Calculated properties

formula, space group, system, functional, result
monoclinic Ca3S8Y4, C2/m, -, r2SCAN, interband ε_2 at 0.5 eV 0.94; interband ε_2 at 0.75 eV 1.6; interband ε_2 at 1 eV 0.56; interband ε_2 at 1.25 eV 0.55; interband ε_2 at 1.5 eV 0.84; interband ε_2 at 2 eV 0.41
tetragonal LaMgPdSi2, I-4m2, -, r2SCAN, reflectivity for light of wavelength 450 nm 44 %; reflectivity for light of wavelength 550 nm 45 %; reflectivity for light of wavelength 633 nm 45 %; reflectivity for light of wavelength 650 nm 46 %
tetragonal As3La2Ni4P, P-4m2, -, HSE06, calculated bandgap energy 0.0 eV
monoclinic RhSn3Sr3, C2/m, 119Sn Mössbauer spectrum, r2SCAN, average Mössbauer isomer shift (IS) referenced to CaSnO3 or SnO2 1.96 mm/s